Compound & Symmetry & Case & Method & Result \\
\hline
orthorhombic Sn$_{8}$As$_{6}$SeS & Immm & - & r²SCAN & density of states within about 0.4 eV of the Fermi level 0.408 states/eV per atom; energy of mixing from Sn4As3S and Sn4As3Se in the Cmmm structure 0.960 meV/atom \\
hexagonal SrCuGe & P6$_{3}$/mmc & neutral Sr interstitial, 24-atom cell & PBEsol+D3 & density of states within about 0.4 eV of the Fermi level 0.466 states/eV per atom \\